Crystal  Symmetry  Case  Theory  Electron effective mass [electron masses]  experiment
C3H3IO2  Cmce  at 0.5 GPa  r²SCAN+D3(BJ)  1.87  -
Mg3In2O6  R3m  -  r2SCAN meta-GGA  0.35  -
Cs3Au2I  P4/mmm, No. 123  -  DFT (PBEsol)  0.34  -
TlInB2O6  R-3, No. 148  -  DFT (PBEsol)  0.44  -
wurtzite ZnTe  -  under uniaxial strain of +1% in the [11-20] direction  HSE12s  0.12  unstrained ZnTe (cubic, F-43m): electron mass 0.122 m_e
C5H8N4O4  Cc, No. 9  at p = 6 GPa  MGGAC  3.32  -
Al6AsN5  P31m, No. 157  -  r2SCAN meta-GGA  0.28  -
Na2SrBe2F8  R-3m  +1.2% shear strain between [11-20] and [1-100]  r2SCAN meta-GGA  0.57  -